According to transition-state theory on PBE0-D3(BJ) on r2SCAN+rVV10 geometries, one Kr atom in amorphous SiO2 (remark: not checked against measurements; a learned potential made the glass; uncertain by an order of magnitude or more) has a log10 P (P in mol m⁻¹ s⁻¹ Pa⁻¹, dilute gas, 200 °C, median of 5 cells) of -31.8, a log10 P (P in mol m⁻¹ s⁻¹ Pa⁻¹, dilute gas, 400 °C, median of 5 cells) of -26.6 and a log10 P (P in mol m⁻¹ s⁻¹ Pa⁻¹, dilute gas, 900 °C, median of 5 cells) of -21.3.